{"compound": "CdBeSiO₄", "space_group": "I4̄, #82", "method": "HSE", "theoretical band gap [eV]": 4.85}
{"compound": "OsS₂", "space_group": "Pnnm, #58", "system": "temperature: 300, grain: 50", "method": "Boltzmann equation in r2SCAN", "average lattice thermal conductivity at room temperature from the Boltzmann transport equation with r2SCAN [W m-1 K-1]": 38.60, "κL (r2SCAN, T = 300 K, grain size 50 nm) [W m-1 K-1]": 13.4}